First-principles data

monoclinic HfO2 (P21/c), Na on Hf's site, net spin 0 μB at charge -1 and 1 μB at charge -2 by HSE06 (remark: one charge is never the lowest (negative U); from an extrapolated curve; such values missed their lab check) => relaxation energy (charge -1, from the geometry of charge -2) 3.09 eV